DFT results

* Y3CuSi2 [Pnma]: r2SCAN meta-GGA ρ_calc 4.79 g/cc, energy above the lowest-energy combination of other phases -4 meV/atom, atomization energy per atom 5.01 eV atom⁻¹, total DOS at the Fermi energy 0.58 per eV per atom
* AgHf12Sn3O32 [P1]: r2SCAN meta-GGA ρ_calc 8.87 g/cc, energy above the lowest-energy combination of other phases 75 meV/atom, atomization energy per atom 6.88 eV atom⁻¹